- hexagonal gallium nitride, Zn–Al complex (Zn$_{\mathrm{Ga}}$–Al$_{\mathrm{Ga}}$), charge 0, spin 1/2, about C1 symmetry, nucleus: Ga with 4 N at 1.93 to 1.96 Å, 1.95 Å from the atom with the most spin, the 3rd highest in isotropic coupling's size of 3 such: HSE06 ⁶⁹Ga quadrupole coupling constant 13.6 MHz, quadrupole asymmetry parameter 0.34, spin density integrated over the atom's Voronoi cell -0.005 electrons, s contribution to the site's PAW-sphere spin magnetisation -0.005 electrons, l = 1 component of the spin population in the atom's PAW sphere -0.007 electrons, d contribution to the site's PAW-sphere spin magnetisation 0.007 electrons